HSE06+SOC predicts that hole carriers in Hf2(CN2)N2 (space group P-3m1) has a Seebeck coefficient at 900 K and a carrier concentration of 1e+18 cm⁻³ of 749 uV/K, a Seebeck coefficient at 900 K and a carrier concentration of 1e+19 cm⁻³ of 550 uV/K, a Seebeck coefficient at 900 K and a carrier concentration of 1e+20 cm⁻³ of 353 uV/K and a Seebeck coefficient at 900 K and a carrier concentration of 1e+21 cm⁻³ of 166 uV/K.
r²SCAN+SOC predicts that electrons in K2NaAlP2 (space group Ibam) has a Seebeck coefficient at 900 K and a carrier concentration of 1e+18 cm⁻³ of -652 uV/K, a Seebeck coefficient at 900 K and a carrier concentration of 1e+19 cm⁻³ of -454 uV/K, a Seebeck coefficient at 900 K and a carrier concentration of 1e+20 cm⁻³ of -262 uV/K and a Seebeck coefficient at 900 K and a carrier concentration of 1e+21 cm⁻³ of -107 uV/K.